Computed values

Calculations on the molybdenum interstitial in YAG (Y<sub>3</sub>Al<sub>5</sub>O<sub>12</sub>) (No. 230) with G₀W₀@r2SCAN + r2SCAN relaxation energies (remark: a lower state may be missing; less sure for a partly filled d or f shell; the host's gap may be too narrow; not converged with the cell's size; not checked against measurements) yield a transition level above valence band (+1/0) of 5.62 eV.

With DD-r2SCAN, we obtain for a titanium-on-lanthanum substitution in hexagonal La<sub>2</sub>O<sub>3</sub> (No. 164) (lowest formation energy configuration for each q) (remark: not checked against measurements) a transition level above valence band (+1/0) of 4.41 eV, a pressure coefficient of the transition level's height above the valence band (+1/0) of -19 meV/GPa and a pressure coefficient of the transition level's depth below the conduction band (+1/0) of 22 meV/GPa.

With hybrid DFT (HSE06), we obtain for the boron interstitial in hawleyite (CdS) (remark: a lower state may be missing; this method missed its lab check) a transition level above valence band (+3/+1) of 1.58 eV and a transition level below conduction band (+3/+1) of 0.52 eV.

With DD-RSH-CAM + a hydrogenic model with r2SCAN's band mass, we obtain for a lithium-on-germanium substitution in rhombohedral GeTe (remark: spin-orbit coupling matters here, and is left out; this method missed its lab check) a transition level above valence band (0/-1) of 0.00 eV and a transition level below conduction band (0/-1) of 0.55 eV.

With DD-RSH-CAM, we obtain for the carbon interstitial in 2H-MoSe<sub>2</sub> (remark: a lower state may be missing; a charge may not be stable; this method missed its lab check) a transition level above valence band (0/-1) of 0.82 eV, a transition level below conduction band (0/-1) of 0.56 eV, a transition level above valence band (-1/-2) of 1.04 eV and a transition level below conduction band (-1/-2) of 0.35 eV.

With hybrid DFT (HSE06), we obtain for a chlorine-on-phosphorus substitution in zinc-blende InP (No. 216) a transition level above valence band (+2/0) of 1.34 eV and a transition level below conduction band (+2/0) of 0.08 eV.

With rev-vdW-DF2, we obtain for Cu_S in free-standing monolayer 2H-WS<sub>2</sub> (remark: such values missed their lab check) a transition level above valence band (+1/0) of 0.57 eV, a transition level below conduction band (+1/0) of 1.29 eV, a transition level relative to the vacuum level (+1/0) of -5.36 eV, a transition level above valence band (0/-1) of 1.66 eV, a transition level below conduction band (0/-1) of 0.20 eV and a transition level relative to the vacuum level (0/-1) of -4.27 eV.

Calculations on I_ad on free-standing ML h-BN with r2SCAN+rVV10+SOC (remark: such values missed their lab check) yield a transition level above valence band (+1/0) of -0.92 eV, a transition level relative to the vacuum level (+1/0) of -6.96 eV, a transition level above valence band (0/-1) of 2.33 eV and a transition level relative to the vacuum level (0/-1) of -3.71 eV.